First-principles data

compound	case	functional	remark	result
Ge(100)(2×1) with two Cl atoms per dimer (one on each Ge)	etch step (*Ge)2(*GeCl)GeCl + NH3(g) → (*Ge)2(*GeCl)Ge(NH2) + HCl(g) (NH3 replacing Cl), computational cell spanning 1.28 nm² in the surface plane	r2SCAN+rVV10	not checked against measurements	reactant adsorption energy (negative if bound) -0.42 eV; reaction energy from separated reactants to separated products 0.60 eV; reaction energy from separated reactants to adsorbed products 0.36 eV; desorption energy E$_{des}$ of the volatile product 0.25 eV
otherwise Cl-terminated Si(001)-(2×1)	reaction BCl3(g) → BCl2* + Cl* (dissociative adsorption) at the two atoms of one dimer (bare Si and bare Si), calculated in a cell of 2.36 square nanometers	rev-vdW-DF2//r2SCAN+rVV10	not checked against measurements	reactant adsorption energy (negative if bound) -0.32 eV; ΔE$_{rxn}$ (separated reactants → product) -2.08 eV
bare Ge(001)-2×1 surface	reaction BH3(g) → BH2* + H* (dissociative adsorption; BH2 goes to the Ge atom and H to the Sn atom) at neighbouring atoms of two dimers in one row (bare Ge and bare Sn), cell cross-section 2.56 nm² parallel to the surface	HSE06-D3(BJ)//r2SCAN+rVV10	not checked against measurements	adsorption energy before reaction (negative if bound) -1.45 eV; ΔE$_{rxn}$ from the separated reactants to the product -0.70 eV; reaction energy at the most stable site found, from separated reactants to product -1.23 eV
La$_2$O$_3$ (0001) (hexagonal, hydroxylated, 10.0 OH/nm²)	reaction O-H* + AlMe2Cl → O-AlMeCl* + CH4 (first ligand exchange), cell cross-section 1.20 nm² parallel to the surface	ωB97M-V//r2SCAN+rVV10	not checked against measurements	adsorption energy before reaction (negative if bound) -2.80 eV; reaction energy from separated reactants to separated products -3.68 eV; reaction energy from separated reactants to adsorbed products, before desorption -3.88 eV; energy of desorption of the gaseous product 0.20 eV
ZrO$_2$($\bar{1}$11) (monoclinic phase, bare surface)	ligand transfer O* + NbCl5 → O-NbCl4* + Cl*, which hands Cl to a top Zr atom (originally bonded to 6 O), simulation cell with a 1.33 nm² cross-section parallel to the surface	HSE06-D3(BJ)//r2SCAN+rVV10	not checked against measurements	adsorption energy before reaction (negative if bound) -3.70 eV; ΔE from the separated reactants to the product -4.12 eV
β-Si$_3$N$_4$ (0001) slab with 6.0 surface NH$_2$ and 6.0 surface NH per square nanometer	etch step (*N)SiF3 + NH3(g) → *NH + SiF3(NH2)(g) (NH3 breaking the last Si-N back bond; once the site has reacted with 2 HF), simulation cell with a 1.50 nm² cross-section parallel to the surface	r2SCAN+rVV10	not checked against measurements	adsorption energy before reaction (negative if bound) -0.59 eV; reaction energy from the separated reactants to the separated products 0.20 eV; reaction energy from the separated reactants to the separated products, at the best site found 0.07 eV
AlN(10$\bar{1}$0) with NH$_2$ on every surface Al and H on every surface N, one per atom	reaction N-AlMe(OiPr)* + NH3 → N-Al(NH2)(OiPr)* + CH4 (co-reactant's ligand exchange; following N-H* + AlMe2(OiPr) → N-AlMe(OiPr)* + CH4; the grafted Al is bonded to one N and one NH2 of the surface), cell cross-section 0.93 nm² parallel to the surface	ωB97M-V//r2SCAN+rVV10	not checked against measurements	adsorption energy before reaction (negative if bound) -0.40 eV; reaction energy from separated reactants to separated products -0.25 eV; reaction energy at the most stable site found, from separated reactants to separated products -1.06 eV; reaction energy from separated reactants to adsorbed products, before desorption -0.51 eV; energy of desorption of the gaseous product 0.26 eV
hydroxylated α-cristobalite SiO$_2$(101) surface with a single-silanol density of 4.9 OH/nm²	etch step (*NH)(*O)2SiF + CH3F(g) → (*O)2SiF2···*NH(CH3) (CH3F adding across the Si-N back bond; NH in place of one of the site's O neighbours), simulation cell with a 1.63 nm² cross-section parallel to the surface	RPBE//r2SCAN+rVV10	not checked against measurements	adsorption energy before reaction (negative if bound) 0.02 eV; ΔE from the separated reactants to the product 0.41 eV
bare amorphous InGaZnO4	etch step COF2(g) → COF (on 1 Ga and 1 O) + F (on 2 Zn) (COF2 breaking its C-F bond), 1.16 nm² cell	HSE06-D3(BJ)//r2SCAN+rVV10	not checked against measurements; one patch of a glass that a learned potential made; the path starts from an adduct	reactant adsorption energy (negative if bound) -1.27 eV
bare Si(001)-2×1 surface	reaction AsH3(g) → AsH2* + H* (dissociative adsorption) at the two atoms of one dimer (bare Ge and bare Ge), cell cross-section 2.36 nm² parallel to the surface	rev-vdW-DF2//r2SCAN+rVV10	not checked against measurements; the adsorbed state is at another site	adsorption energy before reaction (negative if bound) -0.81 eV
clean Si(001)-2×1 with one As atom just underneath the site	reaction AsH3(g) → AsH2* + H* (dissociative adsorption) at the two atoms of one dimer (bare Si and bare Si), cell cross-section 2.36 nm² parallel to the surface	r2SCAN+rVV10	not checked against measurements	adsorption energy before reaction (negative if bound) -0.97 eV; ΔE$_{rxn}$ from the separated reactants to the product -2.34 eV
β-ZrF$_4$($\bar{1}$11) surface	ligand transfer F* + Hacac → acac* + HF, which hands acac to a top Zr atom (originally bonded to 6 F), simulation cell with a 1.80 nm² cross-section parallel to the surface	ωB97M-V//r2SCAN+rVV10	not checked against measurements	adsorption energy before reaction (negative if bound) -1.61 eV; reaction energy from the separated reactants to the separated products -0.48 eV; reaction energy from the separated reactants to the adsorbed products, before desorption -0.66 eV; ΔE$_{des}$ of the gaseous product 0.18 eV
unrelaxed (coherent) Si$_{0.75}$Ge$_{0.25}$(001)-(2×1) layer with the in-plane lattice of Si, −1.0% strain, H-terminated surface	reaction GeH4(g) + H* → GeH3* + H2(g) (exchange with a surface group; the molecule's Ge atom gives one of its own H atoms to the leaving group, and takes the surface's) at a surface Si atom, cell cross-section 2.36 nm² parallel to the surface	HSE06-D3(BJ)//r2SCAN+rVV10	not checked against measurements; one random arrangement of the alloy	adsorption energy before reaction (negative if bound) -0.31 eV
hydroxylated α-Al$_2$O$_3$(0001) surface (15.3 bridging OH nm⁻²)	reaction Ru(dmbd)(CO)3 → Ru(dmbd)(CO)2* + CO (neutral ligand's displacement; dmbd = 2,3-dimethylbutadiene), cell cross-section 1.37 nm² parallel to the surface	r2SCAN+rVV10	not checked against measurements	adsorption energy before reaction (negative if bound) -0.64 eV; reaction energy from separated reactants to separated products 0.60 eV; reaction energy at the most stable site found, from separated reactants to separated products 0.49 eV; reaction energy from separated reactants to adsorbed products, before desorption 0.36 eV; energy of desorption of the gaseous product 0.24 eV
otherwise clean GaN(10$\bar{1}$0) surface	reaction H2(g) + CH3* → H* + CH4(g) (exchange with a surface group; the molecule's H atom bonds to the surface group's C atom, and the rest of the molecule stays on the surface) at a surface Ga atom, neighbouring N capped by H, 1.32 nm² simulation cell	rev-vdW-DF2//r2SCAN+rVV10	not checked against measurements	adsorption energy before reaction (negative if bound) -0.11 eV; reaction energy from separated reactants to separated products 0.37 eV; reaction energy from separated reactants to adsorbed products, before desorption 0.13 eV; energy of desorption of the gaseous product 0.24 eV
otherwise H-covered Si(001)-2×1	reaction Si2H6(g) → SiH3* + SiH3* (dissociative adsorption; SiH3 goes to the Si atom and SiH3 to the C atom) at the two atoms of one dimer (bare Si and bare C), 2.36 nm² cell	ωB97M-V//r2SCAN+rVV10	not checked against measurements	adsorption energy before reaction (negative if bound) -0.63 eV; ΔE$_{rxn}$ from the separated reactants to the product -2.87 eV
bare rutile TiO2(110)	etch step CH3Cl(g) → CH3 (on 1 O) + Cl (on 1 Ti) (CH3Cl breaking its C-Cl bond), 1.15 nm² cell	rev-vdW-DF2//r2SCAN+rVV10	not checked against measurements; sensitive to the slab's thickness	adsorption energy before reaction (negative if bound) -0.60 eV; ΔE from the separated reactants to the product -1.20 eV
m-HfO$_2$($\bar{1}$11) fluorinated to 18.3 F per nm²	ligand transfer F* + BCl3 → Cl* + BFCl2, which hands Cl to a top Hf atom (originally bonded to 5 F and 3 O), simulation cell with a 1.31 nm² cross-section parallel to the surface	RPBE//r2SCAN+rVV10	not checked against measurements; the starting site has a lower form; the surface is metastable, as it has a lower form	adsorption energy before reaction (negative if bound) 0.33 eV; ΔE (separated reactants → separated products, most stable surface structure found) 0.02 eV
bare Ge(001)-2×1 surface	reaction PH3(g) → PH2* + H* (dissociative adsorption; PH2 goes to the Ge atom and H to the P atom) at the two atoms of one dimer (bare Ge and bare P), cell cross-section 2.56 nm² parallel to the surface	r2SCAN+rVV10	not checked against measurements; the adsorbed state is at another site	adsorption energy before reaction (negative if bound) -1.09 eV
hydroxylated rutile SnO$_2$(110) with 4.7 terminal and 4.7 bridging OH groups per nm²	reaction O-GaMe2* + H2O → O-GaMe(OH)* + CH4 (co-reactant's ligand exchange; following O-H* + GaMe3 → O-GaMe2* + CH4; the grafted Ga is bonded to one O and one OH of the surface), cell cross-section 1.29 nm² parallel to the surface	HSE06-D3(BJ)//r2SCAN+rVV10	not checked against measurements; sensitive to the slab's thickness	adsorption energy before reaction (negative if bound) -0.78 eV; reaction energy from separated reactants to separated products -1.27 eV; reaction energy from separated reactants to adsorbed products, before desorption -1.47 eV; energy of desorption of the gaseous product 0.20 eV
clean GaAs(001) beta2(2x4)	reaction CBr4(g) → CBr3* + Br* (dissociative adsorption; CBr3 goes to the As atom and Br to the Ga atom) at a threefold atom at the trench's edge and the dimer atom that it bears (bare Ga and bare As), cell cross-section 2.55 nm² parallel to the surface	ωB97M-V//r2SCAN+rVV10	not checked against measurements	adsorption energy before reaction (negative if bound) -0.49 eV; ΔE$_{rxn}$ from the separated reactants to the product -2.67 eV
bare (100) facet of NiO	etch step *Ni + *OH + HCl(g) → *Ni-Cl + H2O(g) (HCl turning OH into H2O; once the site has reacted with 1 HCl), simulation cell with a 1.38 nm² cross-section parallel to the surface	r2SCAN+rVV10	not checked against measurements; no Hubbard U	adsorption energy before reaction (negative if bound) -0.63 eV; reaction energy from the separated reactants to the separated products 0.01 eV; reaction energy from the separated reactants to the adsorbed products, before desorption -0.03 eV; ΔE$_{des}$ of the gaseous product 0.04 eV
Ru(0001), with a quarter layer of O in hcp hollows (2×2)	etch step *Ru + *OH + HBr(g) → *Ru-Br + H2O(g) (HBr turning OH into H2O; once the site has reacted with 1 HBr), 1.01 nm² cell	rev-vdW-DF2//r2SCAN+rVV10	not checked against measurements; the reference surface relaxed to a lower form	adsorption energy before reaction (negative if bound) -0.19 eV; reaction energy from the separated reactants to the separated products, at the best site found -1.57 eV; reaction energy from the separated reactants to the adsorbed products, before desorption -1.53 eV